According to DFT (r2SCAN), an O atom (bonded to 3 In and 1 Zn; 3.60 Å from the defect) at interstitial H (charge +1; as a hydroxyl; nearest metals Ga at 2.3 Å, Zn at 2.5 Å, Zn at 2.5 Å, In at 2.6 Å and Zn at 2.7 Å) in amorphous InGaZnO4 (remark: such values missed their lab check; a learned potential made the glass) has a ¹⁷O QCC (C_Q) of 2.01 MHz and a η (EFG) of 0.22.
According to DFT (r2SCAN), polar orthorhombic (Pca21) ZrO2 with Y on 3.12% of the cation sites, Sc on 3.12% of the cation sites and compensating vacancies on 1.56% of the O sites (stress-free, one quasi-random Zr30YScO63 cell, uniform polarization reversal with oxygen crossing the cation planes, through Pbcm) (remark: the same calculation in r2SCAN+rVV10 missed its lab check; real films switch at far lower fields) has an intrinsic Ec from the steepest slope of the path (forward) of 15.5 MV/cm and an Ec (intrinsic, max. path slope, backward) of 15.1 MV/cm.
According to PW6B95-D3(BJ)//ωB97X-D3(BJ), the gas-phase reaction WCl5 + SiF(OH)(OSiH3)2 → W(OSiF(OSiH3)2)Cl4 + HCl (second reactant: a molecular model of a silanol beside a fluoride; surface modeled: silica) (remark: not checked against measurements; strong spin-orbit coupling is left out) has an enthalpic barrier at 298 K from infinitely separated reactants along the doublet reaction path of -15.5 kJ mol⁻¹.
At the RPBE ΔSCF on r2SCAN+rVV10 geometries level, an O atom (bonded to C and Al, and to Ti of the surface) of intact adsorbed AlMe2(OiPr) on bare, unpassivated (001) surface of the C54 polymorph of TiSi2 (adsorbate coverage of 0.64 per nm²) (remark: not checked against measurements; the thin slab distorts; the surface is metastable, as it has a lower form; a bond of the surface opens) shows a core-level O 1s binding-energy shift (relative to O bonded to C and Al in gaseous AlMe2(OiPr), after adding the adsorbate-free surface's work function) of -1.26 eV.
At the CCSD(T)//ωB97X-D3(BJ) level, gas-phase Ta(NH2)2⁺ production via e⁻ + Ta(NH2)3 → Ta(NH2)2⁺ + NH2 + 2e⁻ (remark: not checked against measurements; a ground state's spin is unsure) shows a thermodynamic threshold (T = 0 K) of 10.81 eV.
According to ωB97M-V//ωB97X-D3(BJ), the gas-phase dissociative ionization e⁻ + SiH3(SMe) → SiH3⁺ + SMe + 2 e⁻ (remark: not checked against measurements) has a thermodynamic threshold (T = 0 K) of 11.58 eV.
At the detailed balance with unit sticking on RPBE//rev-vdW-DF2 level, Al(CH3)Br2 adsorbed on Al-terminated Al3Ti(110) (remark: the same calculation in rev-vdW-DF2 missed its lab check on binding energies) shows a log10(kd/s⁻¹) for desorption at 200 °C of 7.2, a log10(kd/s⁻¹) for desorption at 300 °C of 8.9 and a log10(kd/s⁻¹) for desorption at 400 °C of 10.0.
At the DFT-PBEsol level, an isolated Mo adatom on Cu(111) with 25% Ge in the top layer (remark: not checked against measurements; the added element's arrangement is assumed) shows an Ed (hopping, easiest direction) of 0.108 eV.
At the HSE06+rVV10 on r2SCAN+rVV10 geometries level, one Ga adatom on unsupported graphene with a tri-vacancy (remark: the same calculation in r2SCAN+rVV10 missed its lab check; the path didn't fully converge) shows a ΔETS for atom permeation, referenced to the gas-phase atom of -3.15 eV and a relative energy of the pass-through transition state (zero: adatom on pristine sheet) of -2.15 eV.
According to hybrid DFT (HSE06), t-ZrO2:Ba (P42/nmc) with 9.38% Ba on the cation sublattice and 4.69% charge-compensating V_O on the O sublattice (zero external stress, random alloy modelled by one Zr29Ba3O61 SQS) (remark: the same calculation in r2SCAN+rVV10 missed its lab check; the tetragonal cell is distorted, and is tetragonal only on average) has an average clamped static dielectric constant of 30.3, an ε_min^S (static, smallest principal value) of 26.0, an intermediate principal low-frequency dielectric constant at constant strain, ionic plus electronic of 31.0 and a largest principal static εr at constant strain of 34.0.
According to LAK on r2SCAN geometries, a Ga atom (bonded to 5 O; 3.25 Å from the defect) at an O vacancy holding one H (charge -1; as H on metal; the missing O was bonded to 1 In, 1 Ga and 1 Zn; nearest metals Ga at 1.7 Å, In at 2.1 Å, Zn at 2.5 Å, Ga at 2.9 Å and Ga at 3.1 Å) in amorphous phase of In-Ga-Zn-O with 1:2:1 cation stoichiometry (remark: such values missed their lab check; a learned potential made the glass; it may ionize in a larger cell; metals trap two of the electrons, and in HSE06 such forms are almost never as stable as charge +1) has a ⁷¹Ga quadrupolar coupling constant C_Q of 8.5 MHz.
According to optB88-vdW//rev-vdW-DF2, the reaction Al(CH3)2* → Al(CH3)* + CH3* on Mo(111) (remark: this method puts whole depositions too far uphill) has a reaction energy with each species adsorbed separately of -0.03 eV.
At the CCSD(T)//ωB97X-D3(BJ) level, the gas-phase dissociative ionization e⁻ + GeMeBr → GeBr + CH3⁺ + 2 e⁻ (remark: not checked against measurements) shows a thermodynamic threshold (T = 0 K) of 12.48 eV.
At the DFT (r2SCAN) level, a freestanding nanowire (growth direction [001], diameter 1.35 nm) of copper dialuminide (No. 140) (48-atom Al32Cu16 repeat unit, axial transport at 300 K) (remark: not checked against measurements; partly reconstructed from the ideal cut) shows a G_ball of 7.29 G₀, an area-specific ballistic conductance G_bal/A of 0.393 ×10¹⁵ S/m², a ratio of ballistic conductance per cross-sectional area to that of the bulk of 0.352 and a bulk-normalized conductivity (CRTA, same τ as bulk) of 0.171.
According to ωB97M-V//r2SCAN+rVV10, the reaction PH3 → PH2* + H* (opening one of the surface's Si-Si bonds) on Si(110), with one H on each top Si atom (1.25 nm² cell) (remark: r2SCAN+rVV10 missed its lab check on barriers) has an activation barrier from the adsorbed state of 2.10 eV and a TS energy relative to separated reactants of 1.92 eV.
At the DFT-PBEsol level, the bcc Nb(110) / bcc Mo(110) junction (listed from the bottom up, strained by up to 2.4%, close-packed rows parallel) (remark: the same calculation in r2SCAN missed its lab check; an idealized interface) shows a Wad (Mo on Nb) of 5.79 J/m^2.